[transition-state theory on r²SCAN+rVV10] Cu/m-HfO₂(1̄11) (single adatom, clean surface) (remark: this method missed its lab check on barriers; the search for paths was incomplete; a lower route may have been missed): jump rate per path along the easiest diffusion direction at 25 °C = 0.88 s⁻¹, jump rate per path along the easiest diffusion direction at 100 °C = 330 s⁻¹, jump rate per path along the easiest diffusion direction at 250 °C = 300000 s⁻¹, jump rate per path along the easiest diffusion direction at 400 °C = 1.3e+07 s⁻¹
[transition-state theory on PBEsol with r²SCAN+rVV10's prefactor] a single Ag adatom on Ir(111) (remark: the same calculation in r2SCAN+rVV10 missed its lab check on barriers): jump rate per path along the easiest diffusion direction at 25 °C = 1.4e+10 s⁻¹, jump rate per path along the easiest diffusion direction at 100 °C = 3.6e+10 s⁻¹
[transition-state theory on PBEsol] lone Cu adatom on an Ti-doped Cu(100) surface (1/4 of top-layer sites substituted) (remark: not checked against measurements; the added element's arrangement is assumed): jump rate per path along the easiest diffusion direction at 25 °C = 35 s⁻¹, jump rate per path along the easiest diffusion direction at 100 °C = 6100 s⁻¹, jump rate per path along the easiest diffusion direction at 250 °C = 2.2e+06 s⁻¹, jump rate per path along the easiest diffusion direction at 400 °C = 5.8e+07 s⁻¹
[transition-state theory on r²SCAN+rVV10] single silver adatom on the (111) surface of TiN with a full monolayer of oxygen where the next nitrogen layer would be (remark: this method missed its lab check on barriers; an idealized termination; only a scale, as the barrier is under 3 kT): jump rate per path along the easiest diffusion direction at 100 °C = 9.3e+10 s⁻¹, jump rate per path along the easiest diffusion direction at 250 °C = 1.9e+11 s⁻¹, jump rate per path along the easiest diffusion direction at 400 °C = 2.8e+11 s⁻¹
[transition-state theory on r²SCAN+rVV10] W monomer on a monolayer of Mo strained pseudomorphically to Ru(0001) (remark: not checked against measurements; the added element's arrangement is assumed): jump rate per path along the easiest diffusion direction at 25 °C = 3.3e+07 s⁻¹, jump rate per path along the easiest diffusion direction at 100 °C = 3.1e+08 s⁻¹, jump rate per path along the easiest diffusion direction at 250 °C = 3.9e+09 s⁻¹, jump rate per path along the easiest diffusion direction at 400 °C = 1.6e+10 s⁻¹
[transition-state theory on r²SCAN+rVV10 with RPBE's prefactor] one adsorbed F atom on an Co(0001) substrate (remark: this method missed its lab check on barriers): jump rate per path along the easiest diffusion direction at 25 °C = 5e+07 s⁻¹, jump rate per path along the easiest diffusion direction at 100 °C = 4.8e+08 s⁻¹, jump rate per path along the easiest diffusion direction at 250 °C = 6.4e+09 s⁻¹, jump rate per path along the easiest diffusion direction at 400 °C = 2.7e+10 s⁻¹
[transition-state theory on PBEsol with r²SCAN+rVV10's prefactor] Au/α-Al₂O₃(0001) (single adatom, clean surface) (remark: the same calculation in r2SCAN+rVV10 missed its lab check on barriers): jump rate per path along the easiest diffusion direction at 25 °C = 8.1e+07 s⁻¹, jump rate per path along the easiest diffusion direction at 100 °C = 5.8e+08 s⁻¹, jump rate per path along the easiest diffusion direction at 250 °C = 5.6e+09 s⁻¹, jump rate per path along the easiest diffusion direction at 400 °C = 1.9e+10 s⁻¹
[transition-state theory on PBEsol with r²SCAN+rVV10's prefactor] Au self-adatom on Au(111) (remark: the same calculation in r2SCAN+rVV10 missed its lab check on barriers): jump rate per path along the easiest diffusion direction at 25 °C = 5.7e+09 s⁻¹, jump rate per path along the easiest diffusion direction at 100 °C = 1.7e+10 s⁻¹, jump rate per path along the easiest diffusion direction at 250 °C = 6.1e+10 s⁻¹
[transition-state theory on r²SCAN+rVV10] isolated Cu adatom on the single-layer Ta0.75Cu0.25/Ta(110) surface alloy (remark: not checked against measurements; the added element's arrangement is assumed): jump rate per path along the easiest diffusion direction at 25 °C = 2900 s⁻¹, jump rate per path along the easiest diffusion direction at 100 °C = 180000 s⁻¹, jump rate per path along the easiest diffusion direction at 250 °C = 2.1e+07 s⁻¹, jump rate per path along the easiest diffusion direction at 400 °C = 2.8e+08 s⁻¹
[transition-state theory on r²SCAN+rVV10 with PBEsol's prefactor] a single N adatom on Ti(0001) (remark: this method missed its lab check on barriers): jump rate per path along the easiest diffusion direction at 25 °C = 220000 s⁻¹, jump rate per path along the easiest diffusion direction at 100 °C = 7.6e+06 s⁻¹, jump rate per path along the easiest diffusion direction at 250 °C = 4.2e+08 s⁻¹, jump rate per path along the easiest diffusion direction at 400 °C = 4e+09 s⁻¹
[transition-state theory on PBEsol with r²SCAN+rVV10's prefactor] a single Ru adatom on Mg(0001) (remark: the same calculation in r2SCAN+rVV10 missed its lab check on barriers; the adatom is metastable, as it's lower once it enters or rearranges the surface; functionals disagree on its spin; only a scale, as the barrier is under 3 kT): jump rate per path along the easiest diffusion direction at 100 °C = 1.3e+11 s⁻¹, jump rate per path along the easiest diffusion direction at 250 °C = 3.1e+11 s⁻¹, jump rate per path along the easiest diffusion direction at 400 °C = 4.9e+11 s⁻¹
[transition-state theory on rev-vdW-DF2] a single Ta adatom on bare β-Mo2N(001) (remark: the same calculation in r2SCAN+rVV10 missed its lab check on barriers; the adatom is metastable, as it's lower once it enters or rearranges the surface): jump rate per path along the easiest diffusion direction at 25 °C = 4.3e-05 s⁻¹, jump rate per path along the easiest diffusion direction at 100 °C = 0.099 s⁻¹, jump rate per path along the easiest diffusion direction at 250 °C = 680 s⁻¹, jump rate per path along the easiest diffusion direction at 400 °C = 92000 s⁻¹
[transition-state theory on r²SCAN+rVV10] single Cu adatom on the W(110) surface whose outermost layer is one-quarter Ir (remark: not checked against measurements; the added element's arrangement is assumed): jump rate per path along the easiest diffusion direction at 25 °C = 140000 s⁻¹, jump rate per path along the easiest diffusion direction at 100 °C = 3.7e+06 s⁻¹, jump rate per path along the easiest diffusion direction at 250 °C = 1.6e+08 s⁻¹, jump rate per path along the easiest diffusion direction at 400 °C = 1.2e+09 s⁻¹
[transition-state theory on r²SCAN+rVV10] single Ru atom adsorbed on a pseudomorphic Cu bilayer on Rh(111) (remark: not checked against measurements; the program warned about an electronic state; the slab's magnetism may be an artefact; the added element's arrangement is assumed; the prefactor is assumed, and may be tenfold off; only a scale, as the barrier is under 3 kT): jump rate per path along the easiest diffusion direction at 25 °C = 7.6e+11 s⁻¹, jump rate per path along the easiest diffusion direction at 100 °C = 1.5e+12 s⁻¹, jump rate per path along the easiest diffusion direction at 250 °C = 3.3e+12 s⁻¹, jump rate per path along the easiest diffusion direction at 400 °C = 5.5e+12 s⁻¹
[transition-state theory on rev-vdW-DF2] a single Cu adatom on bare α-quartz SiO2(0001), closed by siloxane bridges (remark: the same calculation in r2SCAN+rVV10 missed its lab check on barriers; the search for paths was incomplete; the prefactor is assumed, and may be tenfold off; only a scale, as the barrier is under 3 kT): jump rate per path along the easiest diffusion direction at 25 °C = 2.3e+12 s⁻¹, jump rate per path along the easiest diffusion direction at 100 °C = 3.5e+12 s⁻¹, jump rate per path along the easiest diffusion direction at 250 °C = 6.1e+12 s⁻¹, jump rate per path along the easiest diffusion direction at 400 °C = 9e+12 s⁻¹
[transition-state theory on PBEsol] Cu monomer on a monolayer of Ag strained pseudomorphically to Pt(111) (remark: not checked against measurements; the added element's arrangement is assumed; only a scale, as the barrier is under 3 kT): jump rate per path along the easiest diffusion direction at 100 °C = 1.4e+11 s⁻¹, jump rate per path along the easiest diffusion direction at 250 °C = 3e+11 s⁻¹, jump rate per path along the easiest diffusion direction at 400 °C = 4.6e+11 s⁻¹
[transition-state theory on rev-vdW-DF2 with r²SCAN+rVV10's prefactor] single W adatom on uncoated AlN(101̄0) (remark: the same calculation in r2SCAN+rVV10 missed its lab check on barriers; assumes that the spin changes freely along the path): jump rate per path along the easiest diffusion direction at 25 °C = 2300 s⁻¹, jump rate per path along the easiest diffusion direction at 100 °C = 160000 s⁻¹, jump rate per path along the easiest diffusion direction at 250 °C = 2e+07 s⁻¹, jump rate per path along the easiest diffusion direction at 400 °C = 2.9e+08 s⁻¹
[transition-state theory on RPBE with r²SCAN+rVV10's prefactor] one adsorbed H atom on an Ag(111) substrate (remark: the same calculation in r2SCAN+rVV10 missed its lab check on barriers; only a scale, as the barrier is under 3 kT): jump rate per path along the easiest diffusion direction at 250 °C = 1.3e+12 s⁻¹, jump rate per path along the easiest diffusion direction at 400 °C = 2.2e+12 s⁻¹
[transition-state theory on RPBE] one adsorbed H atom on an Ni(111) substrate (remark: the same calculation in r2SCAN+rVV10 missed its lab check on barriers; only a scale, as the barrier is under 3 kT): jump rate per path along the easiest diffusion direction at 400 °C = 1.5e+12 s⁻¹
[transition-state theory on RPBE with r²SCAN+rVV10's prefactor] single Cu atom adsorbed on a pseudomorphic Ag bilayer on Mo(110) (remark: not checked against measurements; probably depends on the cell's size; the added element's arrangement is assumed): jump rate per path along the easiest diffusion direction at 25 °C = 5.7e+09 s⁻¹, jump rate per path along the easiest diffusion direction at 100 °C = 2e+10 s⁻¹, jump rate per path along the easiest diffusion direction at 250 °C = 8.5e+10 s⁻¹
[transition-state theory on RPBE with r²SCAN+rVV10's prefactor] Re self-adatom on Re(0001) (remark: the same calculation in r2SCAN+rVV10 missed its lab check on barriers): jump rate per path along the easiest diffusion direction at 25 °C = 13000 s⁻¹, jump rate per path along the easiest diffusion direction at 100 °C = 590000 s⁻¹, jump rate per path along the easiest diffusion direction at 250 °C = 4.7e+07 s⁻¹, jump rate per path along the easiest diffusion direction at 400 °C = 5.3e+08 s⁻¹
[transition-state theory on PBEsol with r²SCAN+rVV10's prefactor] a single Co adatom on Si(100)-(2×1), with one Cl on each dimer atom (remark: the same calculation in r2SCAN+rVV10 missed its lab check on barriers; it lies within the top layers, so is no ordinary adatom; functionals disagree on its spin): jump rate per path along the easiest diffusion direction at 25 °C = 2e-17 s⁻¹, jump rate per path along the easiest diffusion direction at 100 °C = 1.9e-11 s⁻¹, jump rate per path along the easiest diffusion direction at 250 °C = 0.00012 s⁻¹, jump rate per path along the easiest diffusion direction at 400 °C = 0.75 s⁻¹
[transition-state theory on PBEsol] one adsorbed Mo atom on an Pd(111) substrate (remark: the same calculation in r2SCAN+rVV10 missed its lab check on barriers; functionals disagree on its spin; only a scale, as the barrier is under 3 kT): jump rate per path along the easiest diffusion direction at 250 °C = 4.4e+11 s⁻¹, jump rate per path along the easiest diffusion direction at 400 °C = 7.4e+11 s⁻¹
[transition-state theory on r²SCAN+rVV10] one adsorbed Ir atom on an Al(111) substrate (remark: this method missed its lab check on barriers; the adatom is metastable, as it's lower once it enters or rearranges the surface; the prefactor is assumed, and may be tenfold off): jump rate per path along the easiest diffusion direction at 25 °C = 4.1e+09 s⁻¹, jump rate per path along the easiest diffusion direction at 100 °C = 2.2e+10 s⁻¹, jump rate per path along the easiest diffusion direction at 250 °C = 1.7e+11 s⁻¹, jump rate per path along the easiest diffusion direction at 400 °C = 5.5e+11 s⁻¹
[transition-state theory on PBEsol] a single Cu adatom on Hf(0001) (remark: the same calculation in r2SCAN+rVV10 missed its lab check on barriers; only a scale, as the barrier is under 3 kT): jump rate per path along the easiest diffusion direction at 250 °C = 1.4e+11 s⁻¹, jump rate per path along the easiest diffusion direction at 400 °C = 2.5e+11 s⁻¹